Calculated properties

1. a shorted capacitor of polar (Pca21) Hf0.5Zr0.5O2 (001) between Mo(110) electrodes, 8 cation planes thick, ordered alloy, bcc Mo strained to fit the film, abrupt single-domain model, polarization counted from cubic fluorite, polarized from bottom to top, with one added H atom between cation planes 3 and 4 from the bottom, one per 79 Å², neutral cell, planes counted from the interface that the polarization points away from: r2SCAN+rVV10 (remark: not checked against measurements) out-of-plane polar cation–anion displacement in cation layer 2 0.21 Å, out-of-plane polar cation–anion displacement in cation layer 3 0.26 Å, out-of-plane polar cation–anion displacement in cation layer 4 0.31 Å, out-of-plane polar cation–anion displacement in cation layer 5 0.31 Å, out-of-plane polar cation–anion displacement in cation layer 6 0.32 Å, out-of-plane polar cation–anion displacement in cation layer 7 0.31 Å
2. a shorted capacitor of wurtzite Al0.67Sc0.33N (0001) between Ru(0001) electrodes, 10 cation planes thick, ordered alloy with zigzag chains of the rarer cation, hcp Ru strained to fit the film, abrupt single-domain model: r2SCAN+rVV10 (remark: not checked against measurements) out-of-plane E-field in the film (negative if depolarizing) 1.4 MV/cm
3. boron nitride (BN) (F-43m, no. 216), boron monovacancy, spin state with total moment 1 μB for defect charge -2 and 0 μB for defect charge -3: HISS (remark: such values missed their lab check) Franck–Condon energy E_FC in final charge state -2, from the ground-state geometry of initial charge state -3 0.64 eV, Huang–Rhys factor in charge state -2, starting from the geometry of charge state -3 5.2, effective harmonic phonon energy of the q = -2 potential energy curve in the -2/-3 configuration coordinate diagram 116 meV, Franck–Condon energy E_FC in final charge state -3, from the ground-state geometry of initial charge state -2 0.69 eV, Huang–Rhys factor in charge state -3, starting from the geometry of charge state -2 5.3, effective harmonic phonon energy of the q = -3 potential energy curve in the -2/-3 configuration coordinate diagram 125 meV
4. β-trisilicon tetranitride, complex formed by antisite silicon on the nitrogen sublattice and a magnesium-on-silicon substitution, 3-coordinate N site, mean N–Si bond length 1.74 Å, spin-only moments 0 μB (charge +3) and 1 μB (charge +2): HISS (remark: it has rearranged away from the named sites; such values missed their lab check) E_em for electron capture at q = +3 (vertical, if radiative) 2.48 eV, vertical optical ionization energy, electron to the conduction band, initial charge state +2 4.79 eV, vertical optical emission energy, defect to valence band, charge +2 before capture 1.84 eV, Franck-Condon photoionization energy for hole release from charge +3 4.14 eV
5. perovskite-phase BaZrO3 with 1 indium substituted for zirconium and 1 hydrogen interstitial for every 8 formula units, most stable of the arrangements considered, mechanically free, symmetry Pm, pseudocubic a, b, c from shortest to longest: DFT (LDA) (remark: not checked against measurements) a-axis lattice constant 4.127 Å, lattice parameter b 4.159 Å, cell parameter along the c axis 4.178 Å, V_cell/Z 71.71 Å³, average inter-octahedral bond angle at the shared anions 169.8 °, largest absolute difference between a cell angle and 90° 0.4 °
6. O vacancy with 2 N in place of 2 O beside it near the interface of Al2O3 on As-terminated In0.5Ga0.5As(001), 1.0 Å deep in a-Al2O3 from interface 1 (top As-terminated (001) surface of In0.5Ga0.5As): HISS (remark: one site in one model; one charge is only metastable; the glass itself may hold the carrier; includes a wider rearrangement of the stack; its depth differs with its charge; the same calculation in HSE06 missed its lab check) 0/-2 CTL relative to the In0.5Ga0.5As VBM 1.31 eV
7. single Bi atom adsorbed at an A-type, square-microfaceted step of Ni(111): transition-state theory on RPBE (remark: the same calculation in r2SCAN+rVV10 missed its lab check on barriers; only a scale, as the barrier is under 3 kT) k_terrace per path for hopping (T = 25 °C) 5.9e+10 s⁻¹, k_terrace per path for hopping (T = 100 °C) 1.1e+11 s⁻¹, k_terrace per path for hopping (T = 250 °C) 2.1e+11 s⁻¹, k_terrace per path for hopping (T = 400 °C) 3e+11 s⁻¹
8. H/Si(100)-(2×1) at 1 ML coverage (one H on each dimerized Si), band of the symmetric B-Cl stretch of Cl bonded to B (mixed with the Si-B stretch of B bonded to two Cl and Si; motion of the slab's own bonds; the lower in wavenumber of 2 such; one mode per cell) at the reacting site after the step Si-H* + BCl3 → Si-BCl2* + HCl, 1.2 nm² supercell: rev-vdW-DF2 (remark: the product may have lower forms; less sure, as it couples to atoms that were held) harmonic wavenumber 431 cm⁻¹
9. amorphous Ga-Zn oxide (Ga:Zn = 1:1), Ga atom (bonded to 4 O; 3.34 Å from the defect) at an O vacancy holding one H (charge -1; as H on metal; the missing O was bonded to 2 Ga and 1 Zn; nearest metals Zn at 1.7 Å, Ga at 1.7 Å, Ga at 2.1 Å, Zn at 3.4 Å and Ga at 3.5 Å): LAK on r2SCAN geometries (remark: such values missed their lab check; a learned potential made the glass; metals trap two of the electrons) gallium-71 quadrupolar coupling C_Q 11.9 MHz
10. amorphous In-Ga-Zn oxide (In:Ga:Zn = 1:2:1), O atom (of those within 4 Å) whose 1s level changes most at interstitial H (charge -1): LAK ΔSCF on r2SCAN geometries (remark: not checked against measurements; a learned potential made the glass; without the cell's charged background, about 0.2 eV higher per unit of positive charge; most sites include a lasting rearrangement of the glass; most sites probably have a lower form) O 1s core-level shift (CLS) averaged over 31 sites and referenced to the mean O binding energy in the defect-free film -0.24 eV, O 1s core-level shift (CLS) from the mean O 1s BE of the defect-free film, minimum across 31 sites -0.88 eV, O 1s chemical shift with respect to the average O 1s binding energy in the defect-free film, highest of 31 sites 0.76 eV, O 1s core-level binding energy shift relative to the O average in the defect-free film, averaged over the 6 sites bonded to 2 Ga and 1 Zn -0.40 eV, O 1s core-level binding energy shift relative to the O average in the defect-free film, averaged over the 4 sites bonded to 1 In and 2 Ga -0.50 eV, mean O 1s core-level binding-energy shift over the 4 sites bonded to 1 In, 2 Ga and 1 Zn (relative to the O mean in the defect-free film) -0.01 eV
11. thermal ALD of TiSi2 on Si/Ti-terminated C54-TiSi2(131) (axes a < b < c) from Ti(N(CH3)2)2Cl2, then Si3H8, doses: 10 Pa for 2 s then 100 Pa for 10 s, with 5 s purges: a mean-field microkinetic model on RPBE//rev-vdW-DF2 (worse than guessing on published processes) (remark: this model missed its lab check; growth from the precursor alone may be false; the model has no sink for the precursor's carbon, so any that stays limits growth; saturation is unsure, as dense layers rebuild the surface; no growth of TiSi2, with solid C favoured; that may be false, as this functional puts deposition too far uphill) net Si deposition per ALD cycle at 200 °C 0.00 atoms/nm², net Ti deposition per ALD cycle at 200 °C 0.00 atoms/nm²
12. hafnium(IV) silicate (HfSiO4) (I4_1/amd, no. 141), complex formed by antisite silicon on the hafnium sublattice and a nitrogen-on-oxygen substitution, defect charge of +3: DFT (r2SCAN) Bader charge on a single Si atom at 1.4 Å from the defect centre 3.17 e, Bader charge on a single O atom at 1.9 Å from the defect centre -1.03 e, Bader charge on a single O atom at 2.1 Å from the defect centre -1.05 e, Bader charge on a single O atom at 2.2 Å from the defect centre -1.58 e, Bader charge on a single O atom at 2.3 Å from the defect centre -1.59 e, Bader charge on a single O atom at 2.6 Å from the defect centre -1.47 e
13. ScAl7N8 (Cm, no. 8), iridium-on-aluminum substitution, ordered compound, not a random alloy, Wyckoff site 2a, 4 × N at d_avg = 1.91 Å: hybrid DFT (HSE06) shortest Ir–N separation, defect charge -4 2.15 Å, off-centre displacement of the Ir atom at charge -4 0.68 Å
14. NbSi2 (P6222), Ir on Nb's site: DFT (r2SCAN) (remark: not checked against measurements) Ir impurity formation energy, referenced to bulk Ir and bulk Nb 1.31 eV
15. rhombohedral LaAlO3 (R-3c), Fe migration by the interstitial mechanism, path: the lowest for long-range travel along one line, charge +3: hybrid DFT (HSE06) (remark: rough, as the host's stress is far from linear; a rival form or path lies close; the supercell may bias an open shell's anisotropy; not checked against measurements) dE_m/dε for in-plane biaxial strain, (001) plane (ε > 0 in tension) -228 meV/%, min. dE_m/dε over orientations (uniaxial stress ∥ [100], tensile ε > 0) -312 meV/%, largest (most positive) strain coefficient of the migration energy among orientations, under uniaxial tension along [100] 146 meV/%
16. amorphous gallium-zinc oxide (1:5 Ga:Zn), Zn atom (bonded to 4 O; 2.65 Å from the defect) at an O vacancy (charge +2; the missing O was bonded to 5 Zn; nearest metals Zn at 2.3 Å, Zn at 2.3 Å, Zn at 2.4 Å, Zn at 2.6 Å and Zn at 2.7 Å): LAK on r2SCAN geometries (remark: such values missed their lab check; a learned potential made the glass; includes a lasting rearrangement of the glass) ⁶⁷Zn quadrupolar coupling constant C_Q 26.7 MHz
17. YAl3N4 (Cm, no. 8), potassium-on-aluminum substitution, ordered compound, not a random alloy, Wyckoff site 2a, 4 × N at d_avg = 1.95 Å: DD-RSH-CAM (remark: this charge state isn't settled) shortest K–N separation, defect charge -2 2.47 Å, off-centre displacement of the K atom at charge -2 0.09 Å
18. 4H-SiC (P63mc), Ag on Si's site, 4H polytype, charge +1, spin 1, on the hexagonal site of Si, about C1 symmetry, nucleus: Si with 4 C at 1.85 to 1.88 Å, 1.85 Å from the atom with the most spin: hybrid DFT (HSE06) Voronoi atomic spin population ρ 0.008 electrons, l = 0 projected spin population in the atom's PAW sphere -0.002 electrons, p contribution to the site's PAW-sphere spin magnetisation -0.005 electrons, atomic d spin population ρ_d (PAW sphere) 0.008 electrons
19. amorphous indium-zinc oxide (1:2 In:Zn), O atom (bonded to 1 In and 3 Zn; 3.40 Å from the defect) at interstitial H (charge -1; as a hydroxyl; nearest metals Zn at 2.2 Å, Zn at 2.5 Å, Zn at 2.6 Å, In at 2.8 Å and In at 2.9 Å): LAK on r2SCAN geometries (remark: such values missed their lab check; a learned potential made the glass; it may ionize in a larger cell; metals trap two of the electrons, and in HSE06 such forms are almost never as stable as charge +1) ¹⁷O NMR quadrupolar coupling parameter C_Q -1.62 MHz
20. [Ta(C2O4)3(H2O)2]⁻ anion in water, dodecahedral, singlet, ligand bound by 6 carboxyl O; ligand, in any protonation state: oxalate: ωB97M-V/SMD//B3LYP-D4 with no outer waters lowest tantalum–carboxyl oxygen Wiberg bond order 0.52, highest Ta–O(carboxyl) Wiberg bond order 0.64, minimum tantalum–water Wiberg bond index 0.38, largest Ta–water Wiberg bond order 0.39
21. a-Al2O3 on a-InGa3Zn2O8, Zn atom (bonded to 4 O at 1.89 to 2.10 Å; 1.3 Å from the defect's centre; 2.1 Å into the amorphous InGa3Zn2O8 from the interface) at a Ga vacancy with added H (charge -2; 1.6 Å into the amorphous InGa3Zn2O8 from the interface) in a stack: PBEsol ΔSCF on HSE06 geometries (remark: atoms' shifts narrowly missed their lab check; one small model of the interface; includes a wider rearrangement of the stack; atoms move off their sites) ΔBE (Zn 2p, same atom, with defect minus without) -1.28 eV, initial-state term of ΔE_B(Zn 2p) relative to the same atom in the defect-free model -1.36 eV, final-state relaxation contribution to the Zn 2p BE shift vs. the same atom with no defect 0.08 eV
22. (101) face of α-cristobalite (SiO2) bearing 4.9 single silanols (≡Si–OH) per square nanometre, reaction Mg-O-H* + SiCl4 → Mg-O-SiCl3* + HCl (next cycle's ligand exchange; following O-H* + MgCp2 → O-Mg(C5H5)* + CpH and then O-Mg(C5H5)* + H2O → O-Mg(OH)* + CpH; the grafted Mg is bonded to two O and one OH of the surface), 1.63 nm² surface cell: HSE06-D3(BJ)//r2SCAN+rVV10 with a ωB97M-V cluster correction (remark: not checked against measurements; the starting surface has a lower form) pre-reaction adsorption energy (negative = energetically favorable) -1.57 eV, ΔE from infinitely separated reactants to infinitely separated products -0.81 eV, pre-desorption reaction energy E_rxn (vs. separated reactants) -1.21 eV, gaseous product desorption energy 0.40 eV
23. Si2ON2 (Cmc21), Ag on Si's site: hybrid DFT (HSE06) (remark: less sure for a partly filled d or f shell; a charge may not be stable; an unsure finite-size correction; the carriers may be the host's own; the host's gap may be too narrow) ε(5−/3−) − E_v 6.59 eV, E_c − ε(5−/3−) 0.01 eV
24. cubic Sc2O3 (Ia-3), vacancy of Sc, on the Sc site with 6 O neighbours at a mean 2.12 Å, net spin 1 μB at charge -2 and 0 μB at charge -3: HISS (remark: one charge is never the lowest (negative U); this method missed its lab check) ε(3−/2−) − E_v 2.11 eV, E_c − ε(3−/2−) 4.54 eV
25. elementary step SiH3SiHSiH3(ad) → SiH3SiH(ad) + SiH3(ad) on HfSi(210) terminated by Si atoms (axis order b < c < a): harmonic transition-state theory on RPBE//rev-vdW-DF2 log10 k_f(200 °C) in s⁻¹ 6.4, log10 k_f(300 °C) in s⁻¹ 7.5, log10 k_f(400 °C) in s⁻¹ 8.2
26. PtSSe(S-Pt-Se)/HfS2, halfway between AbC AbC and AbC BcA, PtSSe on top and its atoms listed from the bottom, atomic planes listed from the bottom, A/B/C for anions, layers strained to share one in-plane unit cell: rev-vdW-DF2 (remark: not checked against measurements) electrostatic potential jump from the vacuum below to the vacuum above 649.7 mV
27. SnHCl3 + AlH3 → SnH2Cl2 + AlH2Cl (gas-phase ligand exchange): ωB97X-D3(BJ) Sn-H bond length in the first product (bond formed by the reaction) 1.69 Å, Mayer bond order of the new Sn-H bond in the first product 0.93, partial atomic charge (Hirshfeld) on Sn in product 1 0.52 e, length of the new aluminum–chlorine bond in the second reaction product 2.10 Å, MBO of the newly formed Al–Cl bond in product 2 1.18, Al Hirshfeld charge (product 2) 0.52 e
28. aqueous equilibrium [Co(C2H4NO2)2(H2O)2] + C2H4NO2⁻ ⇌ [Co(C2H4NO2)3]⁻ + 2 H2O, ligand, in any protonation state: glycinate: PBE0-D3(BJ)/SMD//B3LYP-D4 with 12 explicit outer waters (remark: the same calculation in ωB97M-V/SMD missed its lab check; the method's mean absolute error on like measurements is 3.3 log units) common logarithm of the equilibrium binding constant at 25 °C 3.8
29. amorphous indium-zinc oxide (2:1 In:Zn), O atom (bonded to 2 In and 1 Zn; 3.63 Å from the defect) at an O vacancy holding one H (charge -1; as H on metal; the missing O was bonded to 3 In; nearest metals In at 1.7 Å, In at 2.3 Å, In at 2.5 Å, In at 3.0 Å and In at 3.0 Å): DFT (r2SCAN) (remark: such values missed their lab check; a learned potential made the glass; the structure isn't a minimum in HSE06; it may ionize in a larger cell; metals trap two of the electrons, and in HSE06 such forms are almost never as stable as charge +1) ¹⁷O NMR quadrupolar coupling parameter C_Q 5.85 MHz, electric-field-gradient (EFG) asymmetry η 0.39
30. Al-for-Si substitution at the (101) twin boundary of MnP-structure NiSi, 1.98 solutes per nm² of boundary: PBEsol + Landauer transport (remark: the same calculation in r2SCAN missed its lab check on pure metals' clean boundaries; a lower structure may exist; may not be converged) solute contribution to the specific grain boundary resistance 0.36 fΩ m², resistance–area product (RA) 1.96 fΩ m², R̄ 55.4 %, ballistic Landauer conductance per unit area 0.2819 ×10¹⁵ S/m²
31. wet-etch step in which aqueous H3O⁺ breaks the Si-Br bond of Si(SiH3)3-Br (a model cluster for silicon previously etched with a halogen) by acid hydrolysis, plus 2 explicit H2O, etchant conc. 1 M, proceeding associatively: LC-ωPBE-D3(BJ)/SMD//B3LYP-D4 (remark: this method missed its lab check; the change with temperature is unreliable; rough, as its top isn't a saddle; probably too high, as the hydronium must stay beside the bond) base-10 logarithm of the per-bond Eyring rate in s⁻¹ at 80 °C and an etchant concentration of 1 mol L⁻¹ -0.2, base-10 logarithm of the per-bond Eyring rate in s⁻¹ at 160 °C and an etchant concentration of 1 mol L⁻¹ 0.7
32. amorphous indium-zinc oxide (5:1 In:Zn), O atom (bonded to 4 In; 3.42 Å from the defect) at an O vacancy (charge +2; the missing O was bonded to 4 In; nearest metals In at 1.8 Å, In at 2.4 Å, In at 2.9 Å, In at 3.0 Å and Zn at 3.2 Å): LAK on r2SCAN geometries (remark: such values missed their lab check; a learned potential made the glass) ¹⁷O NMR quadrupolar coupling parameter C_Q 2.85 MHz